Calculated properties

Task: estimate the RPBE result for rhombohedral Ag3Au2CuSn6 in R-3 (remark: doubtful: it includes the strain energy of another functional's geometry).
Answer: energy of mixing from Au5CuSn6 and Ag5CuSn6 in the R-3 structure -16.58 meV/atom

Q: What does LAK give for rhombohedral Ag4AuCuSn6 in R-3 (remark: doubtful: it includes the strain energy of another functional's geometry)?
A: The energy of mixing from Au5CuSn6 and Ag5CuSn6 in the R-3 structure is 11.72 meV/atom.